Computed values

formula & symmetry & method & result \\
\hline
In2AgMgSr & Imm2 & DFT-r2SCAN & formation enthalpy -0.4 eV/atom \\
Pt2FeTa & P4/mmm & DFT-r2SCAN & 400–700 nm absorption cross section per volume of a sphere in water in the small-particle limit 10 μm²/μm³; 700–1350 nm absorption cross section per volume of a sphere in water in the small-particle limit 3.0 μm²/μm³ \\
VIr3Al2 & P4/mmm & DFT-r2SCAN & net magnetization 0.0 μB per atom \\
Y2SrF8 & C2 & DFT-r2SCAN & volume 13 Å3/atom \\